Simulation summary

α-cristobalite SiO₂(101) terminated by 4.9 non-geminal single silanol groups per nm², reaction O-Zr(C5H5)(NMe2)2* + H2O + H2O → O-Zr(C5H5)(NMe2)(OH)* + HNMe2 + H2O (co-reactant's ligand exchange; following O-H* + ZrCp(NMe2)3 → O-Zr(C5H5)(NMe2)2* + HNMe2; the grafted Zr is bonded to one O of the surface), A = 1.63 nm² per surface cell
functional: rev-vdW-DF2//r2SCAN+rVV10
remark: r2SCAN+rVV10 missed its lab check on barriers; a higher saddle may lie on the way
activation barrier (from the adsorbed state): 0.73 eV
transition-state energy (relative to the separated reactants): -0.54 eV
reverse barrier (from the adsorbed products): 0.79 eV
overall barrier (largest rise from any state to a later one, desorption included): 0.85 eV

clean Si(001)-(2×1), reaction SiH2Cl2(g) → SiH2Cl* + Cl* (dissociative adsorption; the two halves go to the two atoms of one dimer) at whichever two nearby dimer atoms give the lowest path (bare Si and bare Si), A = 2.36 nm² per surface cell
functional: HSE06-D3(BJ)//r2SCAN+rVV10
remark: r2SCAN+rVV10 missed its lab check on barriers
activation barrier (from the adsorbed state): 0.06 eV
transition-state energy (relative to the separated reactants): -0.53 eV
reverse barrier: 1.95 eV
overall barrier (largest rise from any state to a later one): 0.06 eV